{"compound": "orthorhombic Sn₃PbSSe₂Te", "space_group": "No. 25", "method": "r²SCAN", "remark": "doubtful: the cell and its end members may not have kept one structure", "mixing energy relative to Pb₄SSe₂Te and Sn₄SSe₂Te in the Pmm2 structure [meV atom⁻¹]": -1.480}